We ran GGA-PBEsol on BaSrPt₂Zn₃ (Cm) and found that its formation energy is -0.56 eV per atom.

We ran HSE06+D3 on CTe2 (Pbcn) (+2.4% biaxial strain in the (001) plane) (remark: doubtful) and found that its hole mass (harmonic mean over directions) is 0.569 m_e.

When Au₂SnBi (P6̄m2) (P6̄m2 configuration, 50% heteroatomic pairs) is calculated with r²SCAN+D3(BJ), the density of states within about 0.4 eV of the Fermi level is 0.392 states/eV per atom.

When Re₃Ru (Imm2) (-3.6% [001] uniaxial strain) is calculated with GGA-PBEsol, the volume is 14.0 Å³ per atom.

When CuNbS₃ (C2/m) is calculated with MACE-MPA-0 (machine-learned potential), the volume is 20.5 Å³ per atom.

We ran HSE on MgCdGe (F4̄3m) and found that its theoretical band gap is 0.00 eV.

We ran HISS on Nb₅WCo₄ (P4/mmm) and found that its theoretical band gap is 0.00 eV.

We ran mBEEF on Pt₃CuAl₂ (P3m1) and found that its density of states within about 0.2 eV of the Fermi level is 0.421 states/eV per atom.

When Hg₂MgSeTe₂ (P3m1) is calculated with HSE, the volume is 32.4 Å³ per atom.

When TaNbCN (Cm) is calculated with GGA-PBEsol, the formation energy is -0.95 eV per atom.

When ZnGaAsS (R3m) (-0.8% biaxial strain in the (0001) plane) is calculated with GGA-PBEsol, the theoretical smallest direct gap is 0.879 eV.

We ran PET-MAD-S 1.6 (machine-learned potential) on YZnIn (P6̄m2) (remark: without LO-TO splitting) and found that its highest zone-center phonon is 194 cm⁻¹.

When RaSb₂O₆ (P3̄1m) (-1.5% biaxial strain parallel to (0001)) is calculated with HSE, the strain normal to the (0001) plane is 1.304 %.

We ran GGA-PBEsol on BaPd₃Ni₂ (P6/mmm) and found that its theoretical band gap is 0.00 eV.

When Y₂ZnSi (P4/mmm) is calculated with HSE, the theoretical band gap is 0.00 eV.

We ran MS-B86bl on Cs₂UI₆ (Fm3̄m) and found that its formation energy is -1.20 eV per atom.

We ran SevenNet-0 (machine-learned potential) on CoPt₇ (I4/mmm) and found that its volume is 15.3 Å³ per atom.

When MnFePtNi₅ (P4/mmm) is calculated with PET-OMat-S (machine-learned potential), the elastic constant C44 is 130.5 GPa, the Poisson's ratio (Hill average) is 0.164, the longitudinal speed of sound in a polycrystal is 4.660 km/s, the transverse speed of sound in a polycrystal is 2.954 km/s and the elastic Debye temperature is 424.6 K.

We ran r²SCAN on strontium hexaboride (SrB₆) (Pm3̄m) (-0.75% [110] uniaxial strain) and found that its lowest optical phonon at the zone centre (negative if imaginary) is 167.1 cm⁻¹.

When Ga₄Se₃S (Pm) is calculated with r²SCAN+D3(BJ)-ATM, the volume is 24.0 Å³ per atom.

We ran PBEsol+DMFT on MgCoPd₂B (P4/mmm) and found that its theoretical band gap is 0.00 eV.

When W₄NbMo₅ (P4/mmm) (constrained to the Ta₄NbMo₅ lattice) is calculated with r²SCAN-L (remark: doubtful), the density of states within about 0.2 eV of the Fermi level is 0.599 states/eV per atom.

When an isolated sheet of GeBiSbTe₄ is calculated with r²SCAN (remark: doubtful), the ionization energy is 5.32 eV.

We ran WC on Rb₂Sc₂Bi₂S (I4/mmm) (remark: doubtful: it includes the strain energy of another functional's geometry) and found that its formation energy is -1.08 eV per atom.